Calculated properties

| Crystal | Space group | System | Method | Ge Bader charge (one atom, 4.5 Å from the defect center) [e] | Ge Bader charge (one atom, 4.7 Å from the defect center) [e] | Ge Bader charge (one atom, 4.8 Å from the defect center) [e] |
|---|---|---|---|---|---|---|
| diamond-cubic Ge | Fd-3m | S on Ge's site next to interstitial O, at the measured lattice, charge 0 | r2SCAN | -0.01 | -0.01 | 0.01 |